Computed values

compound & space group & case & theory & remark & ΔEf [eV per atom] \\
\hline
CuLa3 & Pnma & - & WC & doubtful: it includes the strain energy of another functional's geometry & 0.0 \\
ScLuY2O6 & P-6m2 & - & hybrid DFT (HSE06) & - & -3.7 \\
AuMg2Sr & Cmcm & - & BEEF-vdW & doubtful: it includes the strain energy of another functional's geometry & -0.5 \\
Nb2MoSe6 & C2/m & - & PET-OMAD-S (machine-learned potential) & doubtful: it includes the strain energy of another functional's geometry & -0.8 \\
Ga4Y5 & C2/m & - & N12 & doubtful: it includes the strain energy of another functional's geometry & -0.6 \\
Fe2Si8As3P5 & P1 & - & DFT (PBEsol) & - & -0.3 \\
Al6InScN8 & C2/m & - & DFT (PBEsol) & - & -1.2 \\
In7Mg2Ba3 & R-3m & - & DFT (r2SCAN) & - & -0.5 \\
BiAu4Ca2Ba2Sb3 & Cm & - & SevenNet-0 (machine-learned potential) & - & -0.9 \\
ZnAuSrSi2 & I-4m2 & - & SevenNet-l3i5 (machine-learned potential) & - & -0.4 \\
RbCsO2Cl & Cm & - & r²SCAN+D3(BJ) & - & -1.4 \\
YGeS & P4/nmm & - & mBEEF & doubtful: it includes the strain energy of another functional's geometry & -1.5 \\
Sc3Ca2Se6 & C2/m & - & DFT-LDA & - & -1.9 \\
GaSc & Cmcm & - & DFT (r2SCAN) & - & -0.7 \\
Ta2TiSi6 & C222 & - & PET-MAD-S 1.6 (machine-learned potential) & - & -0.5 \\
PdNi3B2 & Fmm2 & - & vdW-DF & doubtful: it includes the strain energy of another functional's geometry & -0.1 \\
W3GaAl3Ge2 & C2 & - & optPBE-vdW & doubtful: it includes the strain energy of another functional's geometry & 0.0 \\
Co4Hf3Si4 & Immm & - & DFT (PBEsol) & - & -0.9 \\
Pt3S2Se4 & - & isolated sheet & DFT-LDA & doubtful: it includes the strain energy of another functional's geometry & -0.4 \\
Al2CuCo2 & I4/mmm & - & MACE-MPA-0 (machine-learned potential) & doubtful: it relaxed to a cell whose proportions differ from the given one's by over 8% & -0.3 \\
Ni4Co3Fe & R3m & - & DFT (r2SCAN) & - & 0.0 \\
Hf4N & Cmmm & - & optB86b-vdW & doubtful: it includes the strain energy of another functional's geometry & -0.8 \\
VNb3N5 & Cm & - & DFT (r2SCAN) & - & -1.2 \\
Zn4AgCu3Li & Imm2 & - & hybrid DFT (HSE06) & - & -0.1 \\